Q: What does SCAN give for monoclinic Al₅BO (space group #5) (remark: doubtful: it includes the strain energy of another functional's geometry)?
A: The energy of mixing from B6O and Al6O in the R-3m structure is 115.0 meV/atom.